DFT results

With LAK, we obtain for Cs3Ga3Sb2AsH3 (space group R3) an excess enthalpy over a mechanical mixture of P3m1 CsGaSbH and P3m1 CsGaAsH of 2.139 meV atom⁻¹.